HfCd8Zn7Si16P32 (space group I-4) was studied in r²SCAN, where its highest magnetic moment on any atom equals 0.50 Bohr magnetons and its saturation magnetisation μ_0M_s equals 0.02 T.
Within r²SCAN, Gd3ZrO (space group Pm-3m) is found to have a highest magnetic moment on any atom of 7.06 Bohr magnetons, a saturation magnetisation μ_0M_s of 0.00 T, an abs(P(E_F)) of 0.00 % and an E(lowest non-FM order) − E(FM) of -29 meV per magnetic atom.